Simulation summary

At the r²SCAN level, a Ga atom (neighbours O at 1.81, 1.93, 1.97, 1.98 and 2.00 Å; nearest metal Zn at 3.09 Å; 3.71 Å from the defect) at interstitial H (charge +1; as a hydroxyl; nearest metals Zn at 2.4 Å, Zn at 2.5 Å, In at 2.7 Å, Ga at 2.7 Å and Zn at 2.8 Å) in amorphous phase of InGaZnO4 (3 K/ps quench) (remark: not checked against measurements; a learned potential made the glass; includes a lasting rearrangement of the glass; without the cell's charged background, about 0.2 eV higher per unit of positive charge; with the core hole its sign may differ) shows an initial-state Ga 1s binding-energy shift (relative to its element's mean in the defect-free film) of -0.52 eV and an initial-state Ga 1s binding-energy shift (relative to the same atom without the defect) of -0.27 eV.